r2SCAN+rVV10 run on Zn₂InSi₂As₅ (C222₁) finished: volume = 22.5 A^3/atom
r2SCAN+rVV10 run on YIrC (Pmmm) finished: crystallographic density D_x = 9.87 g/cm3, ΔE vs. competing phases = 49 meV atom⁻¹, E_coh per atom = 7.14 eV atom⁻¹, DOS(E_F) = 0.46 per eV per atom